r2SCAN ΔSCF on r2SCAN+rVV10 geometries run on Ir(111) (clean surface), surface Ir atom (bonded to 9 Ir, and to Cl of the adsorbate; 0.1 Å above the adsorbate-free surface's top heavy atom; one of 2 alike) beside intact adsorbed MoOCl4, surface coverage 0.98 nm⁻² (remark: its lab check passed, but had no case like this; partly dissociated, with a bond stretched by over 18%; at best metastable, as a reacted form is lower) finished: core-level Ir 4f7/2 binding energy (from the Fermi level, calibrated to one measured line) = 60.61 eV, core-level Ir 4f7/2 binding-energy shift (relative to the substrate's own line) = -0.19 eV, initial-state part of the Ir 4f7/2 shift (relative to the substrate's own line) = -0.25 eV, final-state (screening) part of the Ir 4f7/2 shift (relative to the substrate's own line) = 0.06 eV